Computed values

BEEF-vdW run on Bi2 Ca2 Ge1 Pd4 Si1 in Amm2 finished: average DOS within approximately ±0.2 eV of the Fermi level = 0.507 states/eV per atom
r2SCAN+SOC run on Ti-Nb-Ru compound TiNbRu6 in P4/mmm finished: average DOS within approximately ±0.2 eV of the Fermi level = 1.141 states/eV per atom
GGA-PBEsol run on Mn-Co compound MnCo in Pm-3m, (110) biaxial strain, ε = +1.2% finished: average DOS within approximately ±0.2 eV of the Fermi level = 0.902 states/eV per atom, ⟨vF⟩ = 3.147 10⁵ m/s, DOS spin polarization near EF = 82.17 %, maximum site-projected spin moment = 2.739 Bohr magnetons, E_strain = 4.220 meV per atom, mean in-plane normal stress in the tension-positive convention = 4.958 GPa
r²SCAN run on Heusler ScPd2Sn in Fm-3m finished: average DOS within approximately ±0.2 eV of the Fermi level = 0.442 states/eV per atom, ⟨vF⟩ = 5.366 10⁵ m/s, polarization-averaged intraband plasma energy = 4.516 eV, bulk resistivity × MFP, directional mean = 14.09 10⁻¹⁶ Ω m²
GGA-PBEsol run on LaZnSi3 (lanthanum zinc silicide) in I-4m2 finished: average DOS within approximately ±0.2 eV of the Fermi level = 0.482 states/eV per atom, polarization-averaged intraband plasma energy = 5.150 eV, in-plane Drude plasma frequency = 5.502 eV, ħω_p,c = 4.362 eV, bulk resistivity × MFP, directional mean = 12.67 10⁻¹⁶ Ω m², ρ0λ within the basal plane = 12.12 10⁻¹⁶ Ω m²
GGA-PBEsol run on Nb4Ge3Sn in Pm finished: average DOS within approximately ±0.2 eV of the Fermi level = 0.637 states/eV per atom
GGA-PBEsol run on Pd-Cu compound PdCu in C2/m, constrained to the PdAu lattice finished: average DOS within approximately ±0.2 eV of the Fermi level = 0.707 states/eV per atom, ⟨vF⟩ = 3.561 10⁵ m/s
r2SCAN+rVV10 run on Y-Pd-Zn compound YPd6Zn in P4/mmm finished: average DOS within approximately ±0.2 eV of the Fermi level = 0.894 states/eV per atom